r²SCAN gives interstitial Pt in amorphous Pd80Si20 (largest interstitial voids as initial sites, relaxed, arithmetic mean over sites) (remark: a learned potential made the glass) a Bader charge of Pt at the saddle point of the lowest-barrier hop of -0.55 e, a volume of the Bader basin of Pt at the easiest hop's saddle of 18.1 Å^3, a magnetic moment on Pt at the transition state for the lowest-energy-barrier hop of 0 μ_B and a nearest-neighbor distance of Pt at the saddle point of the lowest-barrier hop of 2.39 Å.

r2SCAN+rVV10 predicts that the etch step NF3(g) → F (on 2 Zn) + NF2 (on 1 O) (NF3 breaking its N-F bond) on pristine amorphous InGaZnO4 (1.16 nm² surface cell) (remark: not checked against measurements; one patch of a glass that a learned potential made) has an E_ads of the reactant (negative if bound) of -0.50 eV and an E(product) − E(separated reactants) of -1.99 eV.

HSE gives the La_Zr–Y_Hf center in HfZrO4 (space group Pc) (polar orthorhombic phase, Hf and Zr in alternate (001) planes, charge -1, spin 1/2, about C1 symmetry, nucleus: O with 1 Hf at 2.06 Å, 1 O at 2.08 Å, 1 Zr at 2.13 Å and 1 La at 2.33 Å, with the most spin) (remark: this charge is never the stable one) an oxygen-17 hyperfine interaction tensor eigenvalue closest to zero of 29.9 MHz, a ¹⁷O A-tensor eigenvalue of intermediate magnitude of 30.8 MHz, a largest-magnitude principal value of the ¹⁷O hyperfine tensor of -231 MHz and a core spin-polarisation contribution to A_iso(¹⁷O) of 74.7 MHz.

r²SCAN predicts that a pair of substitutional tungsten (replacing ruthenium) and interstitial oxygen atoms in hexagonal Ru (space group P63/mmc) (96-site cell, d_pair = 2.81 Å, 3 host neighbors in common, CN(O–Ru) = 4) (remark: not checked against measurements; the interaction reaches far, so further shells and periodic images may matter) has a binding energy of the complex (positive if association is favoured) of -0.102 eV.